Simulation summary

r²SCAN gives cubic WBe3N4 (P-43m) an ion-clamped dielectric constant (r²SCAN) of 5.82.
r²SCAN gives rhombohedral CsSi4Se10H3 (R3) an ion-clamped dielectric constant (r²SCAN) of 3.96.